First-principles data

When random vacancies on the Al sublattice of cubic ruthenium aluminide (No. 221) (starting from ferromagnetic order, with defects on 12% of aluminum positions, or 6.1 out of 100 sites in the crystal) is calculated with PBEsol (remark: relaxed without spin), the d_min(Al–Al) is 2.67 Å, the smallest separation between any aluminum atom and its nearest ruthenium neighbour is 2.43 Å and the d_min(Ru–Ru) is 2.27 Å.